HISS predicts that a near-interface H_i at the Al0.25Ga0.75N(0001)/Al2O3 interface (Ga-face (0001) Al0.25Ga0.75N/amorphous Al2O3 interface 1, 3.8 Å on the a-Al2O3 side, bonded to 1 O in charge state +1, to 2 Al in charge state -1) (remark: one site in one model; one charge is only metastable; its depth differs with its charge; the same calculation in HSE06 missed its lab check) has a trap energy ET − EV for the +1/0 transition, with respect to the Al0.25Ga0.75N valence band of 5.23 eV.